Calculated properties

1. SiO2 on Si3N4, N atom (bonded to 3 Si at 1.75 to 1.90 Å; 3.2 Å from the defect's centre; 3.1 Å into the amorphous Si3N4 from the interface) at an O vacancy (charge 0; 0.3 Å into the amorphous Si3N4 from the interface) in a stack: HSE06 ΔSCF (remark: atoms' shifts narrowly missed their lab check; one small model of the interface) core-level N 1s binding-energy shift (relative to the same atom without the defect) -0.01 eV
2. amorphous SiO2 surface at a coverage of 4.1 F atoms per nm², N atom (bonded to H, C and N) of intact adsorbed 1,2,4-triazole, adsorption density 0.69 nm⁻²: r2SCAN ΔSCF on r2SCAN+rVV10 geometries (remark: not checked against measurements; one small patch, and a learned potential made the glass; the surface is metastable, as it has a lower form) core-level N 1s binding-energy shift (relative to N bonded to H, C and N in gaseous triazole) 0.87 eV, initial-state part of the N 1s shift (relative to N bonded to H, C and N in gaseous triazole) 1.64 eV, final-state (screening) part of the N 1s shift (relative to N bonded to H, C and N in gaseous triazole) -0.77 eV
3. HfO2(-111) (monoclinic, hydroxylated, 2.3 terminal OH nm⁻² + 2.3 bridging OH nm⁻²), N atom (in C8H20HfN2; bonded to 2 C and Hf, and to Hf of the surface) of the adsorbed product of the step O-H* + O-Hf(NEt2)3* → (O)2Hf(NEt2)2* + HNEt2 (earlier: Hf(NEt2)4 binds at O-H and loses NEt2 as HNEt2), adsorption density 0.76 nm⁻²: PBEsol ΔSCF on r2SCAN+rVV10 geometries (remark: not checked against measurements; the product may have lower forms) core-level N 1s binding-energy shift (relative to N bonded to 2 C and Hf in gaseous Hf(NEt2)4) 0.12 eV
4. F/Si(100)-(2×1) (1 ML, one F per dimer atom), N atom (in C6H18N3Ti; bonded to 2 C and Ti; one of 3 alike) of reacted Ti(NMe2)4 (split into C6H18FN3Ti (with F from the slab, with no bond to the surface) and C2H6N (on Si)), adsorption density 0.85 nm⁻²: HSE06 ΔSCF on r2SCAN+rVV10 geometries (remark: not checked against measurements; other products may be lower) core-level N 1s binding-energy shift (relative to N bonded to 2 C and Ti in gaseous Ti(NMe2)4) 0.86 eV
5. gallium nitride (GaN), Mg–Sc defect pair (Mg_Ga–Sc_Ga), charge -1, atom: N with 2 Ga at 1.90 Å, 1 Mg at 2.03 Å and 1 Sc at 2.03 Å, 2.0 Å from the defect: PBEsol ΔSCF on r2SCAN geometries (remark: such values missed their lab check) core-level N 1s binding-energy shift (relative to the perfect crystal) -1.35 eV
6. monoclinic ZrO2(-111) hydroxylated to 4.5 bridged OH groups/nm², N atom (in C11H24HfN3; bonded to 2 C and Hf; N-C 1.44 to 1.45 Å, N-Hf 2.04 Å) of reacted HfCp(NMe2)3 (turned into C11H24HfN3 (with H from the slab, on O)), adsorption density 0.75 nm⁻²: PBEsol ΔSCF on r2SCAN+rVV10 geometries (remark: not checked against measurements; other products may be lower) core-level N 1s binding-energy shift (relative to N bonded to 2 C and Hf in gaseous HfCp(NMe2)3, a mean over 3 such atoms) -0.45 eV
7. (0001) surface of ruthenium with every fcc hollow occupied by one hydrogen atom, N atom (bonded to 2 C and Si; N-C 1.46 to 1.47 Å, N-Si 1.72 Å) of intact adsorbed SiH2(NEt2)2, adsorption density 0.63 nm⁻²: PBEsol ΔSCF on r2SCAN+rVV10 geometries (remark: not checked against measurements; at best metastable, as a reacted form is lower) core-level N 1s binding-energy shift (relative to N bonded to 2 C and Si in gaseous SiH2(NEt2)2, after adding the adsorbate-free surface's work function) -0.47 eV
8. pristine tungsten (110) substrate, N atom (bonded to 2 N, and to W of the surface) of intact adsorbed benzotriazole, adsorption density 0.88 nm⁻²: r2SCAN ΔSCF on r2SCAN+rVV10 geometries (remark: not checked against measurements) core-level N 1s binding-energy shift (relative to N bonded to 2 N in gaseous benzotriazole, after adding the adsorbate-free surface's work function) -2.11 eV, initial-state part of the N 1s shift (relative to N bonded to 2 N in gaseous benzotriazole, after adding the adsorbate-free surface's work function) 0.99 eV, final-state (screening) part of the N 1s shift (relative to N bonded to 2 N in gaseous benzotriazole, after adding the adsorbate-free surface's work function) -3.10 eV
9. Si3N4 on polar-face Al0.25Ga0.75N, N atom (bonded to 1 H at 1.02 Å and 2 Si at 1.75 to 1.81 Å; 2.7 Å from the defect's centre; 2.2 Å into the amorphous Si3N4 from the interface at the N face (000-1) of Al0.25Ga0.75N) at an N vacancy (charge 0; spin moment 1 μB; 3.7 Å into the amorphous Si3N4 from the interface at the N face (000-1) of Al0.25Ga0.75N) in a stack: HSE06 ΔSCF (remark: atoms' shifts narrowly missed their lab check; one small model of the interface; the mean of any spin-split line; the carrier is trapped on other atoms nearby) core-level N 1s binding-energy shift (relative to the same atom without the defect) -0.05 eV
10. bare α-Al2O3 (0001) substrate, N atom (bonded to 2 C and Ta, and to Al of the surface; one of 2 alike) of intact adsorbed Ta(NtBu)(NEt2)3, adsorption density 0.73 nm⁻²: r2SCAN ΔSCF on r2SCAN+rVV10 geometries (remark: not checked against measurements; partly dissociated, with a bond stretched by over 18%) core-level N 1s binding-energy shift (relative to N bonded to 2 C and Ta in gaseous Ta(NtBu)(NEt2)3) 0.26 eV, initial-state part of the N 1s shift (relative to N bonded to 2 C and Ta in gaseous Ta(NtBu)(NEt2)3) 0.80 eV, final-state (screening) part of the N 1s shift (relative to N bonded to 2 C and Ta in gaseous Ta(NtBu)(NEt2)3) -0.54 eV
11. clean β-Si3N4(0001) surface, N atom (in H6NSi3; bonded to 3 Si) of reacted trisilylamine (split into H6NSi3 (on N and Si) and 3 × H (on Si)), adsorption density 0.67 nm⁻²: HSE06 ΔSCF on r2SCAN+rVV10 geometries (remark: not checked against measurements; the surface is metastable, as it has a lower form; other products may be lower) core-level N 1s binding-energy shift (relative to N bonded to 3 Si in gaseous SiH3(NSi2H6)) 0.29 eV
12. Si3N4 on (001)-oriented Si, N atom (bonded to 3 Si at 1.74 to 1.80 Å; 3.4 Å from the defect's centre; 2.5 Å into the amorphous Si3N4 from the interface) at an N vacancy (charge -1; 3.2 Å into the amorphous Si3N4 from the interface) in a stack: PBEsol ΔSCF on HSE06 geometries (remark: atoms' shifts narrowly missed their lab check; one small model of the interface) core-level N 1s binding-energy shift (relative to the mean line inside the amorphous Si3N4 without the defect) -0.98 eV, initial-state part of the N 1s shift (relative to the mean line inside the amorphous Si3N4 without the defect) -0.72 eV, final-state (screening) part of the N 1s shift (relative to the mean line inside the amorphous Si3N4 without the defect) -0.26 eV
13. Si3N4 on polar-face GaN, N atom (bonded to 3 Si at 1.74 to 1.87 Å; 3.5 Å from the defect's centre; 3.7 Å into the amorphous Si3N4 from the interface at the Ga face (0001) of GaN) at an N vacancy (charge -1; 5.3 Å into the amorphous Si3N4 from the interface at the N face (000-1) of GaN) in a stack: r2SCAN ΔSCF on HSE06 geometries (remark: atoms' shifts narrowly missed their lab check; one small model of the interface; includes this model's interface dipole) core-level N 1s binding-energy shift (relative to the mean line inside the GaN without the defect) -0.44 eV
14. hydroxylated hexagonal La2O3(0001), with 10.0 OH per nm², N atom (in C7H12NOZr; bonded to 2 C and Zr; accepting an H bond from O) of the adsorbed product of the step O-Zr(C5H5)(NMe2)2* + H2O → O-Zr(C5H5)(NMe2)(OH)* + HNMe2 (earlier: ZrCp(NMe2)3 binds at O-H and loses NMe2 as HNMe2), coverage 0.83 per nm²: HSE06 ΔSCF on r2SCAN+rVV10 geometries (remark: not checked against measurements; one of several forms of this termination; the surface is metastable, as it has a lower form; the product may have lower forms; a little less sure, as it converged slowly) core-level N 1s binding-energy shift (relative to N bonded to 2 C and Zr in gaseous ZrCp(NMe2)3, a mean over 3 such atoms) -1.88 eV
15. AlN (10-10) face with all top aluminum sites singly occupied by OH and all top nitrogen sites singly occupied by hydrogen, N atom (in C8H25HfN4; bonded to 2 C and Hf; one of 3 alike) of reacted Hf(NMe2)4 (split into C6H18HfN3 (on O) and C2H7N (with H from the slab, with no bond to the surface)), adsorption density 1.08 nm⁻²: PBEsol ΔSCF on r2SCAN+rVV10 geometries (remark: not checked against measurements; the surface is metastable, as it has a lower form; other products may be lower) core-level N 1s binding-energy shift (relative to N bonded to 2 C and Hf in gaseous Hf(NMe2)4) -1.33 eV
16. bare, unpassivated (001) surface of the C54 polymorph of TiSi2, N atom (in C8H24N4Ta; bonded to 2 C and Ta; N-C 1.44 to 1.45 Å, N-Ta 2.03 Å) of reacted Ta(NMe2)5 (split into C8H24N4Ta (on Si and Ti) and C2H6N (on Ti)), adsorption density 0.64 nm⁻²: PBEsol ΔSCF on r2SCAN+rVV10 geometries (remark: not checked against measurements; the thin slab distorts; the surface is metastable, as it has a lower form; other products may be lower) core-level N 1s binding-energy shift (relative to N bonded to 2 C and Ta in gaseous Ta(NMe2)5, a mean over 5 such atoms, after adding the adsorbate-free surface's work function) -0.96 eV
17. HfZrO4 [Pc], N on O's site next to Si on Hf's site, polar orthorhombic phase, Hf and Zr in alternate (001) planes, charge +3, on the O site with 2 Hf at 2.04 to 2.13 Å and 1 Zr at 2.17 Å, atom: N with 2 O at 1.46 to 1.47 Å and 1 Si at 1.81 Å, part of the defect: PBEsol ΔSCF on r2SCAN geometries (remark: such values missed their lab check) core-level N 1s binding-energy shift (relative to N on O's site at charge -1) 5.95 eV
18. pristine iridium (111) substrate, N atom (bonded to 2 C and Ta, and to Ir of the surface; one of 3 alike) of intact adsorbed Ta(NMe2)5, adsorption density 0.98 nm⁻²: r2SCAN ΔSCF on r2SCAN+rVV10 geometries (remark: not checked against measurements; partly dissociated, with a bond stretched by over 18%) core-level N 1s binding-energy shift (relative to N bonded to 2 C and Ta in gaseous Ta(NMe2)5, a mean over 5 such atoms, after adding the adsorbate-free surface's work function) 1.19 eV, initial-state part of the N 1s shift (relative to N bonded to 2 C and Ta in gaseous Ta(NMe2)5, a mean over 5 such atoms, after adding the adsorbate-free surface's work function) 3.50 eV, final-state (screening) part of the N 1s shift (relative to N bonded to 2 C and Ta in gaseous Ta(NMe2)5, a mean over 5 such atoms, after adding the adsorbate-free surface's work function) -2.31 eV